Calculated properties

MnTe (0001) [P6_3/mmc] deposited on GaAs (111)B [F-43m] by r2SCAN+rVV10 → work of separation per unit area 0.536 J m⁻², shortest interatomic distance across the interface 2.59 Å, interfacial dipole energy -0.168 eV
CaSnO3 (01-12) [R-3] deposited on 6H SiC (0001)B by r2SCAN+rVV10 → work of separation per unit area 2.15 J m⁻², shortest interatomic distance across the interface 1.61 Å, interfacial dipole energy -0.774 eV